{"compound": "ordered YAs0.5P0.5", "space_group": "R-3m", "method": "DFT (r2SCAN)", "interband contribution to ε2 at 0.5 eV": 0.63, "interband contribution to ε2 at 0.75 eV": 0.45, "interband contribution to ε2 at 1 eV": 6.6, "interband contribution to ε2 at 1.25 eV": 10, "interband contribution to ε2 at 1.5 eV": 12, "interband contribution to ε2 at 2 eV": 10}
{"compound": "Y5Mg4Al", "space_group": "P4/mmm", "method": "DFT (r2SCAN)", "interband contribution to ε2 at 0.5 eV": 41, "interband contribution to ε2 at 0.75 eV": 23, "interband contribution to ε2 at 1 eV": 24, "interband contribution to ε2 at 1.25 eV": 25, "interband contribution to ε2 at 1.5 eV": 25, "interband contribution to ε2 at 2 eV": 17}
{"compound": "CaSc", "space_group": "P4/nmm", "method": "DFT (r2SCAN)", "interband contribution to ε2 at 3 eV": 4.4, "interband contribution to ε2 at 5 eV": 3.0}
{"compound": "Nb12AlSn3", "space_group": "Pmmm", "method": "DFT (r2SCAN)", "interband contribution to ε2 at 0.5 eV": 91, "interband contribution to ε2 at 0.75 eV": 53, "interband contribution to ε2 at 1 eV": 34, "interband contribution to ε2 at 1.25 eV": 38, "interband contribution to ε2 at 1.5 eV": 32, "interband contribution to ε2 at 2 eV": 26}